Relaxed structures from a DFT study of CF2C(O)CHC(CF3)O adsorbed on Al/Cu-terminated θ-CuAl2(101)

They can include metastable forms and reference structures, such as a clean host or a free molecule. Learned potentials proposed many of the starting structures, and made any amorphous part.

A slab (Al64C5Cu32F5HO2), relaxed in rev-vdW-DF2 with the first 40 atoms held:
109
Lattice="14.366 0 0 -5.9777 13.0633 0 0 0 25" pbc="T T F"
Al 4.841 0.175 6
Al 9.481 1.808 6
Al -0.245 3.441 6
Al 4.395 5.074 6
Al 9.035 6.707 6
Al -0.691 8.339 6
Al 3.949 9.972 6
Al 8.589 11.605 6
Cu 0.677 1.055 6.348
Cu 5.317 2.688 6.348
Cu 9.958 4.321 6.348
Cu 0.232 5.954 6.348
Cu 4.872 7.587 6.348
Cu 9.512 9.22 6.348
Cu -0.214 10.852 6.348
Cu 4.426 12.485 6.348
Al 12.49 0.901 6.696
Al 2.764 2.534 6.696
Al 7.404 4.167 6.696
Al -2.322 5.8 6.696
Al 2.318 7.433 6.696
Al 6.958 9.066 6.696
Al -2.768 10.699 6.696
Al 1.872 12.332 6.696
Al 7.045 1.556 7.896
Al 11.685 3.189 7.896
Al 1.959 4.822 7.896
Al 6.599 6.455 7.896
Al -3.127 8.088 7.896
Al 1.513 9.721 7.896
Al 6.153 11.353 7.896
Al -3.573 12.986 7.896
Cu 4.492 1.402 8.244
Cu 9.132 3.035 8.244
Cu -0.594 4.668 8.244
Cu 4.046 6.301 8.244
Cu 8.686 7.934 8.244
Cu -1.04 9.567 8.244
Cu 3.6 11.2 8.244
Cu 8.24 12.833 8.244
Al 10.014 0.652 8.6
Al 0.287 2.282 8.579
Al 4.972 3.901 8.647
Al 9.597 5.572 8.579
Al -0.142 7.175 8.582
Al 4.505 8.808 8.614
Al 9.145 10.454 8.578
Al -0.614 12.078 8.582
Al 7.467 4.146 9.707
Al -2.335 5.771 9.735
Al 6.964 9.06 9.736
Al 1.844 12.252 9.715
Al 12.461 0.868 9.752
Al 2.713 2.478 9.751
Al 2.28 7.377 9.765
Al -2.803 10.649 9.765
Cu 3.604 0.088 10.147
Cu -1.486 3.375 10.137
Cu 3.166 4.989 10.146
Cu -1.901 8.274 10.144
Cu 2.735 9.888 10.145
Cu 7.376 11.551 10.137
Cu 8.27 1.749 10.205
Cu 7.847 6.654 10.227
Al 5.691 1.449 10.492
Al 0.608 4.796 10.502
Al 5.155 6.581 10.475
Al 0.19 9.678 10.507
Al 4.819 11.358 10.488
Al -4.91 12.97 10.508
Al 10.293 3.287 10.58
Al 9.906 8.06 10.553
Al 9.972 0.602 11.643
Al -0.201 7.118 11.649
Al 0.195 2.214 11.657
Al 4.729 3.723 11.654
Al 9.051 10.398 11.66
Al -0.697 11.964 11.665
Cu 6.678 5.197 11.778
Al 4.397 8.861 11.767
Cu 7.416 0.248 11.942
Al 9.529 5.582 11.863
Cu 12.045 2.013 12.019
Cu 2.261 3.613 12.038
Cu -2.694 6.911 12.027
Cu 1.896 8.495 12.044
Cu 6.513 10.212 12.003
Cu -3.215 11.796 12.046
Al 7.318 2.858 12.254
Al 12.117 4.532 12.32
Al 6.936 7.83 12.29
Al 2.759 1.241 12.357
Al 2.312 6.106 12.355
Al -2.772 9.412 12.359
Al 1.854 10.97 12.363
Al 6.513 12.693 12.35
O 8.811 5.313 13.523
O 7.543 2.796 14.039
C 7.609 7.225 14.228
C 7.862 5.767 14.292
F 8.792 7.938 14.414
C 7.039 3.535 14.995
C 7.073 4.91 15.1
F 6.726 7.645 15.197
F 5.216 2.09 15.418
H 6.48 5.379 15.883
C 6.272 2.706 16.02
F 7.055 1.738 16.544
F 5.784 3.446 17.038

A slab (Al64C5Cu32F5HO2), relaxed in rev-vdW-DF2 with the first 40 atoms held:
109
Lattice="14.366 0 0 -5.9777 13.0633 0 0 0 25" pbc="T T F"
Al 4.841 0.175 6
Al 9.481 1.808 6
Al -0.245 3.441 6
Al 4.395 5.074 6
Al 9.035 6.707 6
Al -0.691 8.339 6
Al 3.949 9.972 6
Al 8.589 11.605 6
Cu 0.677 1.055 6.348
Cu 5.317 2.688 6.348
Cu 9.958 4.321 6.348
Cu 0.232 5.954 6.348
Cu 4.872 7.587 6.348
Cu 9.512 9.22 6.348
Cu -0.214 10.852 6.348
Cu 4.426 12.485 6.348
Al 12.49 0.901 6.696
Al 2.764 2.534 6.696
Al 7.404 4.167 6.696
Al -2.322 5.8 6.696
Al 2.318 7.433 6.696
Al 6.958 9.066 6.696
Al -2.768 10.699 6.696
Al 1.872 12.332 6.696
Al 7.045 1.556 7.896
Al 11.685 3.189 7.896
Al 1.959 4.822 7.896
Al 6.599 6.455 7.896
Al -3.127 8.088 7.896
Al 1.513 9.721 7.896
Al 6.153 11.353 7.896
Al -3.573 12.986 7.896
Cu 4.492 1.402 8.244
Cu 9.132 3.035 8.244
Cu -0.594 4.668 8.244
Cu 4.046 6.301 8.244
Cu 8.686 7.934 8.244
Cu -1.04 9.567 8.244
Cu 3.6 11.2 8.244
Cu 8.24 12.833 8.244
Al 0.316 2.296 8.575
Al 4.941 3.912 8.585
Al 9.584 5.546 8.59
Al -0.137 7.181 8.582
Al 4.504 8.812 8.601
Al 9.11 10.461 8.594
Al -0.58 12.074 8.58
Al 10.08 0.637 8.655
Al 2.748 2.491 9.734
Al -2.798 10.658 9.743
Al 12.534 0.905 9.791
Al 7.379 4.114 9.761
Al -2.341 5.761 9.761
Al 2.29 7.373 9.768
Al 6.94 9.024 9.777
Al 1.843 12.276 9.758
Cu 3.643 0.09 10.129
Cu 8.275 1.721 10.148
Cu 7.811 6.632 10.142
Cu -1.901 8.271 10.143
Cu 2.736 9.887 10.144
Cu -1.418 3.372 10.208
Cu 3.181 4.991 10.158
Cu 7.371 11.583 10.24
Al 10.279 3.308 10.446
Al 5.719 1.518 10.505
Al 0.629 4.776 10.546
Al 5.271 6.409 10.503
Al 9.906 8.072 10.505
Al 0.189 9.698 10.514
Al 4.837 11.307 10.52
Al -4.888 13.023 10.493
Al -0.213 7.116 11.648
Al 4.42 8.718 11.644
Al 9.125 10.401 11.58
Al 9.93 0.537 11.686
Al 4.865 3.828 11.661
Al 9.477 5.565 11.718
Al -0.653 12.01 11.664
Al 0.243 2.171 11.816
Cu 11.783 2.122 11.947
Cu 7.411 0.344 12.035
Cu 2.336 3.601 12.037
Cu 6.971 5.214 12.037
Cu -2.754 6.926 12.03
Cu 1.894 8.516 12.037
Cu 6.562 10.059 12.038
Cu -3.173 11.802 12.026
Al 2.904 1.249 12.298
Al 7.414 2.838 12.348
Al -2.741 9.421 12.343
Al 1.918 11.033 12.348
Al 6.693 12.893 12.333
Al 11.997 4.556 12.359
Al 2.31 6.122 12.36
Al 6.928 7.68 12.37
O 13.831 1.053 13.267
O 6.55 11.699 13.669
C -0.336 1.024 14.642
F 0.3 3.309 14.655
C 7.1 11.81 14.896
C 0.086 2.145 15.265
F 7.633 9.527 15.271
C 7.775 12.878 15.378
F 5.593 10.173 15.708
C 6.888 10.574 15.739
H 8.108 12.846 16.413
F 0.33 2.226 16.566
F 7.233 10.76 17.031

A slab (Al64C5Cu32F5HO2), relaxed in rev-vdW-DF2 with the first 40 atoms held:
109
Lattice="14.366 0 0 -5.9777 13.0633 0 0 0 25" pbc="T T F"
Al 4.841 0.175 6
Al 9.481 1.808 6
Al -0.245 3.441 6
Al 4.395 5.074 6
Al 9.035 6.707 6
Al -0.691 8.339 6
Al 3.949 9.972 6
Al 8.589 11.605 6
Cu 0.677 1.055 6.348
Cu 5.317 2.688 6.348
Cu 9.958 4.321 6.348
Cu 0.232 5.954 6.348
Cu 4.872 7.587 6.348
Cu 9.512 9.22 6.348
Cu -0.214 10.852 6.348
Cu 4.426 12.485 6.348
Al 12.49 0.901 6.696
Al 2.764 2.534 6.696
Al 7.404 4.167 6.696
Al -2.322 5.8 6.696
Al 2.318 7.433 6.696
Al 6.958 9.066 6.696
Al -2.768 10.699 6.696
Al 1.872 12.332 6.696
Al 7.045 1.556 7.896
Al 11.685 3.189 7.896
Al 1.959 4.822 7.896
Al 6.599 6.455 7.896
Al -3.127 8.088 7.896
Al 1.513 9.721 7.896
Al 6.153 11.353 7.896
Al -3.573 12.986 7.896
Cu 4.492 1.402 8.244
Cu 9.132 3.035 8.244
Cu -0.594 4.668 8.244
Cu 4.046 6.301 8.244
Cu 8.686 7.934 8.244
Cu -1.04 9.567 8.244
Cu 3.6 11.2 8.244
Cu 8.24 12.833 8.244
Al 10.024 0.668 8.581
Al 0.314 2.277 8.587
Al 4.935 3.904 8.598
Al 9.596 5.551 8.583
Al -0.152 7.176 8.582
Al 4.507 8.805 8.594
Al 9.148 10.445 8.576
Al -0.556 12.067 8.615
Al 12.476 0.865 9.743
Al 7.358 4.159 9.717
Al 2.293 7.352 9.726
Al 6.951 9.024 9.75
Al 2.742 2.478 9.759
Al -2.344 5.745 9.771
Al -2.796 10.642 9.76
Al 1.877 12.321 9.781
Cu 3.637 0.096 10.141
Cu 3.199 4.986 10.149
Cu 7.843 6.642 10.137
Cu -1.908 8.248 10.147
Cu 7.394 11.533 10.141
Cu 8.272 1.799 10.237
Cu -1.442 3.366 10.151
Cu 2.758 9.888 10.17
Al 5.723 1.59 10.52
Al 10.382 3.217 10.5
Al 0.651 4.775 10.511
Al 5.287 6.433 10.497
Al 9.912 8.084 10.512
Al 0.191 9.636 10.516
Al 4.854 11.304 10.511
Al -4.89 12.964 10.512
Al 10.033 0.588 11.531
Al -0.637 11.963 11.565
Al 0.259 2.212 11.666
Al 4.954 3.871 11.684
Al 9.515 5.54 11.705
Al -0.22 7.076 11.659
Al 4.451 8.734 11.66
Al 9.085 10.397 11.668
Cu 7.371 0.321 11.996
Cu 12.095 1.999 12.033
Cu 2.38 3.601 12.034
Cu 6.982 5.302 12.017
Cu -2.744 6.887 12.044
Cu 1.897 8.447 11.961
Cu 6.562 10.155 12.022
Cu -3.169 11.781 12.029
Al 2.347 6.095 12.348
Al 2.03 11.013 12.325
Al 6.584 12.682 12.329
Al 2.809 1.218 12.355
Al 8.069 3.183 12.387
Al 12.096 4.509 12.371
Al 6.991 7.779 12.35
Al -2.754 9.393 12.361
C 6.867 0.713 13.973
O 8.495 2.425 13.964
O 2.654 11.15 13.992
F 5.905 1.687 14.056
C 8.207 1.151 14.217
C 3.334 11.997 14.736
F 0.445 12.697 14.669
C 9.22 0.299 14.782
F 5.077 10.379 14.934
H 10.002 0.838 15.318
C 4.344 11.284 15.631
F 5.209 12.134 16.23
F 3.697 10.6 16.607

A slab (Al64C5Cu32F5HO2), relaxed in rev-vdW-DF2 with the first 40 atoms held:
109
Lattice="14.366 0 0 -5.9777 13.0633 0 0 0 25" pbc="T T F"
Al 4.841 0.175 6
Al 9.481 1.808 6
Al -0.245 3.441 6
Al 4.395 5.074 6
Al 9.035 6.707 6
Al -0.691 8.339 6
Al 3.949 9.972 6
Al 8.589 11.605 6
Cu 0.677 1.055 6.348
Cu 5.317 2.688 6.348
Cu 9.958 4.321 6.348
Cu 0.232 5.954 6.348
Cu 4.872 7.587 6.348
Cu 9.512 9.22 6.348
Cu -0.214 10.852 6.348
Cu 4.426 12.485 6.348
Al 12.49 0.901 6.696
Al 2.764 2.534 6.696
Al 7.404 4.167 6.696
Al -2.322 5.8 6.696
Al 2.318 7.433 6.696
Al 6.958 9.066 6.696
Al -2.768 10.699 6.696
Al 1.872 12.332 6.696
Al 7.045 1.556 7.896
Al 11.685 3.189 7.896
Al 1.959 4.822 7.896
Al 6.599 6.455 7.896
Al -3.127 8.088 7.896
Al 1.513 9.721 7.896
Al 6.153 11.353 7.896
Al -3.573 12.986 7.896
Cu 4.492 1.402 8.244
Cu 9.132 3.035 8.244
Cu -0.594 4.668 8.244
Cu 4.046 6.301 8.244
Cu 8.686 7.934 8.244
Cu -1.04 9.567 8.244
Cu 3.6 11.2 8.244
Cu 8.24 12.833 8.244
Al 10.068 0.651 8.607
Al 0.309 2.288 8.579
Al 4.915 3.907 8.57
Al 9.577 5.545 8.601
Al -0.157 7.188 8.584
Al 4.522 8.799 8.598
Al 9.096 10.448 8.625
Al -0.568 12.077 8.567
Al 7.376 4.087 9.717
Al -2.331 5.775 9.748
Al -2.832 10.664 9.738
Al 12.509 0.873 9.75
Al 2.729 2.487 9.759
Al 2.279 7.378 9.755
Al 6.933 9.044 9.774
Al 1.853 12.266 9.765
Cu 3.672 0.112 10.119
Cu 8.278 1.718 10.13
Cu -1.448 3.388 10.129
Cu -1.994 8.296 10.147
Cu 2.736 9.88 10.137
Cu 3.148 4.983 10.151
Cu 7.848 6.646 10.17
Al 5.27 6.265 10.447
Cu 7.463 11.547 10.358
Al 5.742 1.521 10.501
Al 10.367 3.197 10.46
Al 0.611 4.813 10.52
Al 0.211 9.671 10.461
Al 4.777 11.406 10.48
Al -4.843 12.99 10.492
Al 9.752 8.179 10.916
Al 9.527 5.472 11.615
Al 4.331 8.615 11.574
Al -0.542 12.02 11.598
Al 9.928 0.687 11.702
Al 0.214 2.214 11.671
Al 4.825 3.771 11.686
Al -0.231 7.136 11.683
Cu 6.962 5.113 11.949
Cu 7.46 0.326 12.036
Cu 12.042 2.076 11.984
Cu 2.31 3.626 12.046
Cu -2.708 6.916 12.015
Cu 1.855 8.51 12.043
Cu 6.244 10.132 11.966
Cu -2.958 11.848 12.012
Al 6.8 7.581 12.207
Al 12.052 4.535 12.349
Al -2.114 9.575 12.336
Al 9.24 10.962 12.318
Al 2.789 1.25 12.363
Al 7.412 2.791 12.366
Al 2.305 6.127 12.363
Al 1.956 11.004 12.372
Al 6.402 12.794 12.372
O 9.073 9.128 12.511
C 8.046 8.611 13.461
C 7.08 9.672 13.942
O 8.601 11.509 13.9
C 7.413 10.999 14.181
F 9.55 6.907 14.269
C 6.379 12.068 14.337
H 6.165 9.304 14.414
C 8.767 7.965 14.631
F 5.15 11.562 14.732
F 9.581 8.827 15.293
F 6.744 13.005 15.274
F 7.857 7.495 15.521
